Calculations on orthorhombic Ba5P4 (#64) with DFT-HSE06 yield an electronic permittivity of 7.74, a refractive index of 2.78, a birefringence of 0.046, a reflectance below the gap of 0.222 and an electronic polarisability of 48.0 Å³ per formula unit.